Calculated properties

SevenNet-l3i5 (machine-learned potential) run on HfPbSr2O6 [#225] finished: bulk modulus B = 132 GPa
PBE0 run on SnSi9 [#119], +0.5% uniaxial strain along [001] finished: calculated direct gap Eg,dir = 1.522 eV